adsorbed HCOOH on Rh(111) with preadsorbed C at 4.0 atoms/nm², slab cell with a surface area of 1.01 nm² | rev-vdW-DF2 | shortest bond from adsorbate O to surface Rh: 2.15 Å | longest O-C bond length within the adsorbate: 1.31 Å | C-H bond length within the adsorbate: 1.10 Å | O-H bond length within the adsorbate: 1.01 Å